We ran PBEsol on Fe2Pt (Cmmm) and found that its magnetic moment is 1.9 μB/atom.

When RuIr3 (I4/mmm) is calculated with HSE06, the density of states within about 0.2 eV of the Fermi level is 0.703 states/eV per atom and the mean Fermi velocity is 8.052 10⁵ m/s.

We ran RPA@r²SCAN on TiPtCuZn (I-4m2) and found that its formation energy is -0.5 eV/atom.

When Ga5Al3N7P (P3m1) is calculated with HISS+SOC (remark: doubtful: the k-points may have missed a band edge, or a crossing of bands), the calculated band gap is 0.2 eV.

We ran HSE06 on MgZn2S2Se (I-4m2) and found that its calculated band gap is 3.2 eV.

When Zn2HfO4 (Cmmm) is calculated with LDA (remark: doubtful), the hole mass (harmonic mean over directions) is 1.604 m_e.

We ran HSE06 on CaZnAl4 (F-43m) (remark: doubtful: it includes the strain energy of another functional's geometry) and found that its formation energy is 0.0 eV/atom.

We ran r2SCAN on Y3LiAl2 (P4/mmm) (on the lattice of Sc3LiAl2) (remark: without LO-TO splitting) and found that its highest zone-center phonon is 393 cm-1.

When rutile-type CaBr2 (P42/mnm) is calculated with DD-r²SCANH, the calculated band gap is 7.2 eV.

When Li4AgI5 (R3m) is calculated with r2SCAN (remark: without LO-TO splitting), the highest zone-center phonon is 318 cm-1.

We ran HSE06 on SnSi3CGe3 (P3m1) (remark: without LO-TO splitting) and found that its highest zone-center phonon is 722 cm-1.

We ran PET-OMAD-S (machine-learned potential) on CaMgPH (P4/nmm) and found that its bulk modulus is 46 GPa.